DFT-r2SCAN run on (1 1 1)-oriented cubic Ir6Zn2B surface [Fm-3m] finished: vacuum work function = 5.28 eV
DFT-HSE06 run on triclinic Zr3TiNb4O12N4 [P1] finished: V/N = 10.9 Å³/atom
phonons alone in r²SCAN, at 300 K run on orthorhombic TiV2B2N [Pmmn], spin-orbit: if heavy finished: phonon-limited electrical resistivity at 300 K (r2SCAN, including any spin-orbit correction) = 31.63 μΩ·cm, electron mean free path λ at 300 K (r2SCAN, with any SOC correction) = 5.6 nm
r²SCAN+rVV10 run on (0001)-oriented rhombohedral LiPd2 surface [R-3m] finished: vacuum work function = 5.37 eV